Zr₃CN₂ (P6̄m2) was studied in PET-OMat-S (machine-learned potential), where its bulk modulus equals 223 GPa.
Within r²SCAN, the neutral V_Zr defect (site 1 of 2) in Zr₂TiGeO₈ (P1) (36-atom cell, chemical potentials of the pure elements) is found to have a formation energy of 15.86 eV.
Within r²SCAN+SOC, the neutral Laᵢ defect in BaLaBi (I4/mmm) (supercell of 30 atoms) is found to have a density of states within about 0.4 eV of the Fermi level of 1.006 states/eV per atom.
Within HSE06, the (010) surface of BaRu2Ge2 (Fddd) (15.7 Å film) (remark: doubtful: it includes the strain energy of another functional's geometry) is found to have a surface energy of 1.63 J/m2.
Within r²SCAN+rVV10, the Zr_La defect in NaLa₂FeO₆ (R3̄) (site fraction 1/6) is found to have a theoretical widest gap near the Fermi level of 1.308 eV and a theoretical gap between filled and empty levels of 0.000 eV.
GaAl4P4As (Cm) was studied in PBEsol, where its theoretical band gap equals 1.35 eV.
Within r²SCAN, the (110) face of MgYPdAg (F4̄3m) (7.2 Å thick film) is found to have a mean distance to the nearest neighbour of 2.820 Å, a distance between the film's outermost nuclei of 5.292 Å and a shortest distance between two atoms of 2.754 Å.
Sc2Cu2Zn3 (C2/m) was studied in r²SCAN, where its lattice constant a equals 9.039 Å, its lattice constant b equals 4.124 Å and its lattice constant c equals 6.354 Å.
Within mBEEF, NdIrInGa₄ (P4/mmm) is found to have a density of states within about 0.4 eV of the Fermi level of 0.440 states/eV per atom, a spin polarisation near the Fermi level of 32.39 % and a largest spin moment on one atom of 2.927 μB.
Within LAK, HfNb2Mo3N6 (P312) is found to have a density of states within about 0.4 eV of the Fermi level of 0.366 states/eV per atom.
A 2D slab of Ti₂Pt₃Se₁₀ (C2/m) (1L nanosheet) was studied in HSE06+D3(BJ), where its theoretical smallest direct gap equals 0.802 eV.
Within r²SCAN, the neutral Y_In defect (site 1 of 3) in Y₃In₃Ga₂N₈ (Pm) (supercell of 32 atoms) is found to have a mean outward shift of the defect site's first shell of neighbours of 0.055 Å and a largest shift of a host atom of 0.117 Å.
Within r²SCAN, the Pb_Al defect in Al (I4/mmm) (site fraction 1/36) is found to have a density of states within about 0.4 eV of the Fermi level of 0.393 states/eV per atom.
Within vdW-DF3-opt2, the (110) face of La₃Cu₂Zn (P4/mmm) (5.1 Å thick film) is found to have a work function of 2.99 eV.
The neutral V_Mn defect in MgMnRh₂ (P4/mmm) (32-atom cell, chemical potentials of the pure elements) was studied in PET-OMat-S (machine-learned potential), where its formation energy equals 2.23 eV.
Pd₃NiSe₈ (C2/m) was studied in rVV10 (remark: without LO-TO splitting), where its highest zone-center phonon equals 232 cm-1.